With DFT-PBEsol, we obtain for Cd3MgS2Se2 (Amm2) (-2.4% biaxial strain in the (010) plane) a directionally averaged hole effective mass (harmonic mean) of 0.293 m₀, an energy difference ΔE with respect to the unstrained lattice of 7.799 meV/atom and a half-trace of the in-plane stress tensor (compression negative) of -1.901 GPa.

With DFT-PBEsol, we obtain for 3C-CSi an energy relative to the P3m1 phase of 1.00 meV/atom.